Simulation summary

r²SCAN on r²SCAN+rVV10 geometries gives a Cl atom (in AlCl3HHfO2; bonded to Hf; accepting 2 H bonds from O) of the adsorbed product of the step Al-O-H* + HfCl4 → Al-O-HfCl3* + HCl (earlier: AlMe3 monomer binds at O-H and loses Me as CH4, then H2O replaces the grafted group's Me with OH, releasing CH4 (twice)) on α-cristobalite SiO2(101) with 4.9 single silanols per nm² (coverage 0.61 per nm²) (remark: the product may have lower forms) a ground-state Bader charge of Cl of -0.69 e, a Bader charge of Cl with the core hole (hole charge included) of 0.05 e and a number of electrons gained by the adsorbate on core-hole formation from Bader analysis, which overestimates the charge transfer of 0.13.